crystal; space group; theory; net moment [μB/atom]
calcium yttrium arsenide (Ca3Y5As4); R-3m; GGA-PBEsol; 0.0
lanthanum zinc antimonide (La4Zn3Sb8); P-42m; r2SCAN+rVV10; 0.0
Na7LiO4; P42/mmc; r²SCAN; 0.0
CoP2; P21/c; GGA-PBEsol; 0.0
Hg2I2ClF; Cm; HSE06+D3; 0.0
platinum gallium phosphide (Pt5GaP); P4/mmm; r²SCAN; 0.0
thallium tantalum oxide (Tl3TaO4); Imm2; r2SCAN+rVV10; 0.0
Li-Hg-Bi compound Li6HgBi; P-6m2; r2SCAN+rVV10; 0.1
Li-Zn-Al compound LiZnAl6; Fm-3m; GGA-PBEsol; 0.0
lutetium silver beryllium sulfide (LuAgBe3S5); R3m; r²SCAN; 0.0
TaNi4; I4/m; r²SCAN; 0.1
NbNBr2; Imm2; r2SCAN+D4; 0.0
Ti3SnC; Pm-3m; GGA-PBEsol; 0.0
AlNbN2; P63/mmc; r²SCAN; 0.0
KNO2; P21/c; r²SCAN; 0.0
yttrium zinc antimonide (YZnSb); P6_3/mmc; r²SCAN; 0.0